Calculated properties

β-trisilicon tetranitride, N-site P (PN), charge +2, on the N site with 3 Si at 1.73 Å, atom: P with 1 N at 1.85 Å and 3 Si at 2.19 Å, part of the defect by HSE06 ΔSCF on r2SCAN geometries (remark: such values missed their lab check, which had only other elements) => core-level P 2p binding-energy shift (relative to P on Si's site at charge +1) -2.99 eV
non-crystalline AlN, reaction Al-N + HBr → Al-Br + H-N of one molecule with one Al-N bond, one scissile bond of 1.84 Å chosen for a low-energy transition state and product, 4 N around the attacked Al, 3 Al around the leaving N at 104° and 120° to the scissile bond by r2SCAN+rVV10 (remark: a learned potential made the glass; other bonds change too; the molecule falls apart with no barrier; the attacked bond doesn't fully break) => zero-point correction to the reaction energy (from the free gas and the empty glass) 0.18 eV
substitutional Ti on the Ru site at the Σ5(310)[001] symmetric tilt grain boundary of CsCl-type RuAl, solute coverage of 1.18 nm⁻² by r2SCAN + Landauer transport (remark: this method missed its lab check on pure metals' clean boundaries; may not be converged) => specific resistance added to the clean boundary's 0.010 fΩ m², specific resistance 2.40 fΩ m², mean electron reflection probability 75.8 %, Landauer conductance per area 0.3160 ×10¹⁵ S/m²
amorphous In-Ga-Zn-O (In:Ga:Zn = 5:1:3), Zn atom (neighbours O at 1.93, 1.96, 1.99 and 2.00 Å; nearest metal Zn at 2.94 Å; 2.61 Å from the defect) at interstitial H (charge +1; as a hydroxyl; nearest metals Zn at 2.6 Å, In at 2.8 Å, Zn at 2.8 Å, In at 2.9 Å and Ga at 3.0 Å) by LAK ΔSCF on r2SCAN geometries (remark: not checked against measurements; a learned potential made the glass; includes a lasting rearrangement of the glass; without the cell's charged background, about 0.2 eV higher per unit of positive charge) => core-level Zn 2p binding-energy shift (relative to its element's mean in the defect-free film) 0.15 eV
CoSi2 (cobalt disilicide) (Fm-3m), fluorite structure, [111] tension at a constant hydrostatic pressure of 8 GPa, other stress components relaxed, stress and strain relative to the hydrostatic state by r²SCAN => transverse strain (perpendicular to the load and to [1-10], at 1% tensile strain) -0.3 %, transverse strain (perpendicular to the load and to [1-10], at 2.5% tensile strain) -0.7 %, transverse strain (perpendicular to the load and to [1-10], at 5% tensile strain) -1.5 %, transverse strain (perpendicular to the load and to [1-10], at 7.5% tensile strain) -2.3 %, transverse strain (perpendicular to the load and to [1-10], at 8.8% tensile strain) -2.7 %, transverse strain (perpendicular to the load and to [1-10], at 9.4% tensile strain) -2.9 %
aqueous [PO3(OH)]²⁻ ion, T-4 geometry, singlet spin state by B3LYP-D4/C-PCM with no outer waters => O-H bond length of the most positive H 0.970 Å, zero-point energy 65.9 kJ/mol, coordination number of P 4
monoclinic P21/c ZrO2 doped with 6.25% Ge on the cation sites, polar-phase (001) in-plane lattice, ε∥ = +1%, this phase in its lowest-energy epitaxial orientation, single quasirandom Zr30Ge2O64 supercell by HSE06 on r2SCAN+rVV10 geometries (remark: not checked against measurements) => energy relative to the polar Pca21 film -59.7 meV per formula unit
gaseous MoH6, name: molybdenum hexahydride by B2GP-PLYP-D3(BJ)//ωB97X-D3(BJ) (remark: not checked against measurements) => vertical ionization energy 10.74 eV, adiabatic ionization energy (the cation is rearranged) 7.55 eV, vertical electron affinity 0.71 eV, adiabatic electron affinity 1.41 eV, anion vertical detachment energy 2.55 eV
the gas-phase dissociative electron attachment e⁻ + BF3(OMe2) → BF2(OMe2) + F⁻ by ωB97M-V//ωB97X-D3(BJ) (remark: not checked against measurements) => thermochemical threshold energy at 0 K 4.15 eV
F interstitial in amorphous Ga-Zn-O (Ga:Zn = 1:5), fluoride site at q = -1, bond lengths F–Ga 1.99 Å, F–Zn 2.13 and 2.19 Å, Fermi level at the CBM, relative to ½F2 by r²SCAN (remark: a learned potential made the glass; not checked against measurements; one site in one model) => formation energy (charge -1) -3.19 eV
•Si≡Si_2O defect in the near-interface region of HfO2/SiO2 on (001)-oriented Si (structural model 2), 0.5 Å into the Si from interface 1, the upper (001) face of Si against SiO2, total charge +1, reaction: Si-H + H on an anion → bare Si + H2 by r²SCAN (remark: one path at one site in one model; the reactants have a lower arrangement; the same calculation in HSE06 missed its lab check) => forward barrier 0.74 eV, reaction energy (final less initial state) 0.01 eV
isolated Be⁰–Xe⁰ atom pair, lowest state found, head-on (180° c.m. scattering), c.m. energies by scalar-relativistic PBE0 (remark: not checked against measurements) => distance of closest approach (at 1000 eV) 0.382 Å, distance of closest approach (at 3000 eV) 0.2367 Å